| compound | system | method | effective coordination number around Ba | average bond length of Ba [Å] | effective coordination number around Zr | average bond length of Zr [Å] | effective coordination number around Hf | average bond length of Hf [Å] |
|---|---|---|---|---|---|---|---|---|
| barium-doped Hf₀.₂₅Zr₀.₇₅O₂, monoclinic P21/c polymorph, 3.12% cation-site substitution, 1.56% of O sites vacant as compensation | stress-free, one quasi-random Zr24Hf7BaO63 cell | r2SCAN+rVV10 | 5.8 | 2.552 | 6.6 | 2.139 | 6.7 | 2.130 |